First-principles data

We ran DFT-HSE06 on neutral Vac_Zn (site 6 of 7) in triclinic CaPdZn11 [P-1, triclinic] (26-atom cell) and found that its density of states within about 0.4 eV of the Fermi energy is 0.282 states/eV per atom.
When a (10-10) slab of hexagonal Cs3AuO [P63/mmc, hexagonal] (6.7 Å film) is calculated with DFT-r2SCAN, the surface energy σ is 0.1 J m⁻².
When Hg substituting for Zn (site 4 of 4) in Ir3Zn7 [P-1] (1 in 21) is calculated with DFT-HSE06, the energy of substitution is 0.8 eV.
We ran DFT-HSE06 on rhombohedral Cu6Al [R-3m, rhombohedral] (remark: doubtful: it includes the strain energy of another functional's geometry) and found that its formation energy from the elements is 0.0 eV per atom.
When monoclinic MnNiV2O7 [C2, monoclinic] is calculated with r2SCAN+rVV10 (remark: not the ground state), the magnetic moment per atom is 0.6 μB per atom.
When 1T-NbTe2 is calculated with MS-B86bl, the density of states within about 0.4 eV of the Fermi energy is 0.579 states/eV per atom.
When MnAu2Sn6 [Immm] is calculated with DFT-PBEsol, the atomic volume is 24 Å^3/atom.
When a (100) slab of tetragonal CaPt2AlSi [P4/nmm, tetragonal] (4.1 Å film) is calculated with DFT-HSE06, the calculated band gap Eg is 0.0 eV.
We ran PET-OMAD-S (machine-learned potential) on InGa2Te4 [I-42m] (remark: doubtful: it relaxed to a cell whose proportions differ from the given one's by over 8%) and found that its atomic volume is 32 Å^3/atom.
When tetragonal Fe8Co [I4/mmm, tetragonal] is calculated with DFT-r2SCAN, the atomic volume is 12 Å^3/atom.
We ran r2SCAN+D3(BJ) on monoclinic Ca3Zn2Ge4 [C2/m, monoclinic] and found that its calculated band gap Eg is 0.0 eV.
We ran DFT-HSE06 on tetragonal CaInN [P4/nmm, tetragonal] and found that its density of states within about 0.2 eV of the Fermi energy is 0.100 states/eV per atom.
We ran DFT-PBEsol on monoclinic ordered Zr0.8Ti0.2O [C2/m, monoclinic] and found that its atomic volume is 13 Å^3/atom.
When Co3Ni3GeSi5 [Pmm2] is calculated with SCAN+rVV10 (remark: doubtful: it includes the strain energy of another functional's geometry), the formation energy from the elements is -0.4 eV per atom.
When I_Se in 2H-TaSe2 (1 in 16) is calculated with DFT (LDA) (remark: doubtful: it includes the strain energy of another functional's geometry), the energy of substitution is -0.3 eV.
We ran DFT-PBEsol on NiGaSn2O6 [R3] and found that its magnetic moment per atom is 0.1 μB per atom.
When a (11-20) slab of rhombohedral ZnSe [R3m, rhombohedral] (6.0 Å film) is calculated with DFT-r2SCAN, the VBM depth below vacuum is 6.1 eV. In experiments on ZnSe (phase not stated), the ionisation energy is 6.82 eV (photothreshold).
We ran DFT-PBEsol on a neutral Mo-on-Ir antisite (site 2 of 3) in Mo2CrIr5 [Amm2] (32-atom cell) and found that its density of states within about 0.4 eV of the Fermi energy is 0.731 states/eV per atom.
When neutral Mg_Sr in cubic BaSrMgTaO6 [F-43m, cubic] (40-atom cell) is calculated with DFT-HSE06, the density of states within about 0.4 eV of the Fermi energy is 0.501 states/eV per atom.
When Br_O (next to 2 Al and 1 V) in orthorhombic AlVO4 [Pnc2, orthorhombic] (1 in 16) is calculated with DD-RSH-CAM, the calculated largest eigenvalue gap in the neighborhood of the Fermi level is 3.408 eV, the calculated electronic gap between occupied and empty levels is 3.408 eV and the total magnetic moment per cell is 1 Bohr magnetons.
We ran SevenNet-0 (machine-learned potential) on Sc2AsS [R-3m] and found that its compression modulus is 77 GPa.
We ran DFT-r2SCAN on a (11-20) slab of rhombohedral ordered Mg0.25Cd0.5Hg0.25Te [R3m, rhombohedral] (4.6 Å film) and found that its VBM depth below vacuum is 5.6 eV.
We ran DFT (LDA) on monoclinic BiIn2GaS6 [P21/m, monoclinic] and found that its calculated band gap Eg is 1.6 eV.
We ran SOGGA on neutral Vac_Zr (site 1 of 7) in monoclinic Zr7C3N4 [Cm, monoclinic] (42-atom cell, from the pure elements) (remark: doubtful: it includes the strain energy of another functional's geometry) and found that its E_form is 6.8 eV.
We ran GAM on neutral Cu_i in cubic TiCu3S4 [P-43m, cubic] (32-atom cell) and found that its density of states within about 0.4 eV of the Fermi energy is 0.669 states/eV per atom.
We ran rev-vdW-DF2 on monoclinic Sc8Ru2Al [Cm, monoclinic] and found that its density of states within about 0.4 eV of the Fermi energy is 0.887 states/eV per atom.
When triclinic Sc4Mo4B3C3 [P-1, triclinic] is calculated with PET-OMAD-S (machine-learned potential), the compression modulus is 143 GPa.
We ran rev-vdW-DF2 on a (110) slab of tetragonal TaW5Mo4 [P4/mmm, tetragonal] (6.7 Å film) (remark: doubtful: it includes the strain energy of another functional's geometry) and found that its surface energy σ is 3.5 J m⁻².
We ran DFT-HSE06 on a (010) slab of monoclinic Ag2HgGeS3Se [Cm, monoclinic] (15.9 Å film) and found that its surface energy σ is 0.3 J m⁻².
When orthorhombic Lu12AsPS8 [Amm2, orthorhombic] is calculated with DFT-r2SCAN (remark: doubtful: the cell and its end members may not have kept one structure), the energy relative to the composition-weighted average of Lu6AsS4 and Lu6PS4 in their Cmcm forms is 0.227 meV per atom.
We ran DFT (LDA) on neutral Vac_Bi (next to 3 Bi and 3 Se) in trigonal SnBiSe [P3m1, trigonal] (24-atom cell, from the pure elements) and found that its E_form is 1.5 eV.
When Si substituting for As in Al3P2As [P3m1] (1 in 4) is calculated with DFT (LDA) (remark: doubtful: the moment doesn't fit the electron count, so bands are partly filled on this k-mesh), the total magnetic moment per cell is 0.554 Bohr magnetons and the maximum atom-resolved spin moment is 0.086 Bohr magnetons.